[PBEsol] Tl2PdBr2Cl4 (#139), (100) surface, 13.9 Å film: conduction band minimum below the vacuum level = 6.19 eV
[r2SCAN] barium metastannate (#15), (001) surface, 11.0 Å film: conduction band minimum below the vacuum level = 2.38 eV [experiment: BaSnO3 (Pm-3m): electron affinity = 3.91 eV]
[PBEsol] Sr4SSe3 (P2/c), (110) surface, 11.0 Å film: conduction band minimum below the vacuum level = 2.36 eV
[mTASK] BiYO4 (#13), (001) surface, 10.9 Å film: conduction band minimum below the vacuum level = 5.26 eV
[HSEsol] AlIn2NAs2 (#156), (11-20) surface, 5.9 Å film: conduction band minimum below the vacuum level = 4.40 eV
[HISS] YSbS3 (P21/m), (010) surface, 12.2 Å film: conduction band minimum below the vacuum level = 3.18 eV
[r2SCAN] ZnCuAs (#186), (11-20) surface, 8.2 Å film: conduction band minimum below the vacuum level = 4.23 eV
[PBEsol+U] BiCuO3 (#14), (001) surface, 4.2 Å film: conduction band minimum below the vacuum level = 5.06 eV